Calculated properties

r2SCAN+D3(BJ) gives the (11-20) surface of Sc4SnBiN2 (P-6m2) (5.0 Å film) a density of states within about 0.2 eV of the Fermi energy of 0.855 states/eV per atom. HSE06 gives the rhombohedral In8GaSn6(10-11) surface (R-3) (film thickness 13.6 Å) a density of states within about 0.2 eV of the Fermi energy of 0.382 states/eV per atom. HSE06 gives tetragonal Sc3MnNi2 (P4/mmm) a density of states within about 0.2 eV of the Fermi energy of 0.482 states/eV per atom, a spin polarisation of the electronic states near the Fermi level of 12.73 % and a max. atomic spin moment ms of 4.258 μB. HSE06 gives the hexagonal CrPd3Cu3(0001) surface (P63/m) (film thickness 8.8 Å) (remark: not the ground state) a density of states within about 0.2 eV of the Fermi energy of 0.337 states/eV per atom, a spin polarisation of the electronic states near the Fermi level of 36.54 % and a max. atomic spin moment ms of 3.857 μB.